Calculated properties

According to r2SCAN+U shifted to the HSE06 gap, Ba2CoF6 [C2/m] has an optical absorption edge at 1 μm⁻¹ (direct transitions only) of 7.10 eV, a calculated onset energy in excess of the band gap Eg of 2.10 eV, an optical absorption edge at 10 μm⁻¹ (direct transitions only) of 8.34 eV, a direct optical absorption coefficient α at λ = 589 nm of 0.00 per μm and an ideal solar cell efficiency η (thickness L = 0.5 μm, direct absorption) of 0.0 %. At the r2SCAN+rVV10 shifted to the HSE06 gap level, ZnGdKSe3 [Cmcm, No. 63] shows an optical absorption edge at 1 μm⁻¹ (direct transitions only) of 3.20 eV, a calculated onset energy in excess of the band gap Eg of 0.20 eV, an optical absorption edge at 10 μm⁻¹ (direct transitions only) of 3.46 eV, a direct optical absorption coefficient α at λ = 589 nm of 0.00 per μm and an ideal solar cell efficiency η (thickness L = 0.5 μm, direct absorption) of 2.8 %. At the r2SCAN shifted to the HSE06 gap level, Pb3SrF8 [I4/mmm, No. 139] shows an optical absorption edge at 1 μm⁻¹ (direct transitions only) of 6.23 eV, a calculated onset energy in excess of the band gap Eg of 0.26 eV, an optical absorption edge at 10 μm⁻¹ (direct transitions only) of 6.38 eV, a direct optical absorption coefficient α at λ = 589 nm of 0.00 per μm and an ideal solar cell efficiency η (thickness L = 0.5 μm, direct absorption) of 0.0 %. According to r2SCAN shifted to the HSE06 gap, RbSr(CO3)F [P-6m2] has an optical absorption edge at 1 μm⁻¹ (direct transitions only) of 7.40 eV, a calculated onset energy in excess of the band gap Eg of 1.44 eV, an optical absorption edge at 10 μm⁻¹ (direct transitions only) of 8.65 eV, a direct optical absorption coefficient α at λ = 589 nm of 0.00 per μm and an ideal solar cell efficiency η (thickness L = 0.5 μm, direct absorption) of 0.0 %.